First-principles data

cubic SrTiO<sub>3</sub> (Pm-3m) (strained +1.5% in shear between [110] and [001]) was studied in GGA-PBEsol, where its ΔE vs. the undeformed cell equals 0.929 meV per atom and its tangential stress equals 1.710 GPa.

Within MACE-MPA-0 (machine-learned potential), YLuTa<sub>2</sub>O<sub>8</sub> (P2) (+3% isotropic strain within the (001) plane) is found to have a ΔE vs. the undeformed cell of 12.20 meV per atom and an average in-plane stress (tensile positive) of 5.372 GPa.